PBEsol run on HfZrTi2Ge2Si6 (C2) finished: incompressibility = 141 GPa
PBEsol run on CdGeTeO6 (P312) finished: incompressibility = 130 GPa
PET-MAD-S 1.6 (machine-learned potential) run on ZrSi2CGe2 (Imm2, orthorhombic) finished: incompressibility = 96 GPa
SevenNet-0 (machine-learned potential) run on Ti6Al2InN3 (C2/m, monoclinic) finished: incompressibility = 145 GPa
PET-OMAD-S (machine-learned potential) run on Sn3Ge2 (R3m) finished: incompressibility = 46 GPa
LDA run on HfRuI6 (P-31m, trigonal) finished: incompressibility = 17 GPa
rVV10 run on TiSHI (R3m) finished: incompressibility = 47 GPa
MACE-MPA-0 (machine-learned potential) run on Ag2FeInO4 (C2/m, monoclinic) finished: incompressibility = 115 GPa
PET-MAD-S 1.6 (machine-learned potential) run on CsKYInCl6 (R3) finished: incompressibility = 16 GPa
PBEsol run on LaNi2PN (Cmcm, orthorhombic) finished: incompressibility = 172 GPa
PBEsol run on ZrTi2InC (P4/mmm, tetragonal) finished: incompressibility = 153 GPa
HISS run on MgScAgNi (F-43m, cubic) finished: incompressibility = 88 GPa